| Compound | Symmetry | Method | Remark | Enthalpy of mixing ΔH_mix from the P-6m2 end members BN and GaN [meV per atom] |
|---|---|---|---|---|
| Ga2BN3 | Amm2 | PET-MAD-S 1.6 (machine-learned potential) | doubtful: it includes the strain energy of another functional's geometry | 83.44 |